Simulation summary

When a freestanding (100)-oriented tetragonal ZrO2 (P42/nmc) thin film with a thickness of 8 cation layers (clean (2×1) slab, indexed to a 3.6 Å × 3.6 Å × 5.2 Å cell) is calculated with LDA on r2SCAN+rVV10 geometries (remark: not checked against measurements; the film left that phase as it relaxed, and what it became depends on the search), the surface excess energy per unit area relative to the parent crystal, averaged over both sides is 1.462 J m⁻², the energy measured from that of the bulk P21/c monoclinic structure is 481.6 meV per cation and the abs(E_vac(top face) − E_vac(bottom face)) is 0.00 eV.
When a freestanding (111)-oriented HfO2 thin film 5 cation layers thick, cut from the ferroelectric orthorhombic Pca2_1 phase (c as the polar axis, uptake of 3 H2O per surface in a 45 Å² cell) is calculated with PBEsol on r2SCAN+rVV10 geometries (remark: not checked against measurements; includes the effect of the field from its faces' net charge), the surface excess energy per unit area relative to the parent crystal and gaseous H2O at 0 K, averaged over both sides is 0.019 J m⁻² and the E_rel w.r.t. monoclinic P21/c bulk and H2O(g) at 0 K is 65.3 meV per cation.
We ran one-shot HSE06 on r2SCAN+rVV10 orbitals and geometries on a free-standing (111) film of 5 cation layers cut from polar orthorhombic (Pca21) Hf0.5Zr0.5O2 (polar axis c, Hf and Zr in alternate planes, with 1 × (O replaced by 2 F) on each face per 45 Å² cell) (remark: not checked against measurements; includes the effect of the field from its faces' net charge) and found that its surface excess energy per unit area, averaged over the top and bottom surfaces and referenced to the crystal and free HF and H2O at 0 K is 0.496 J m⁻², its total energy referenced to the monoclinic (P21/c) bulk crystal and isolated HF and H2O at T = 0 K is 206.8 meV per cation and its ΔE per O → 2 F exchange vs. the bare slab (HF in, H2O out, negative if favorable) is -2.263 eV.